Crystal & Space group & System & Theory & Integrated spin density summed over all In sites [electrons] & Integrated spin density summed over all Mg sites [electrons] & Integrated spin density summed over all N sites [electrons] & Integrated spin density summed over all O sites [electrons] \\
\hline
bixbyite indium(III) oxide & Ia-3 & N-Mg pair (N_{O}–Mg_{In}), Q = +2, S = 1, In site, CN 6, avg. d(In–O) = 2.19 Å, ~C1 & DD-PBE0 on HSE06 geometries & 0.05 & 0.01 & 1.24 & 0.71 \\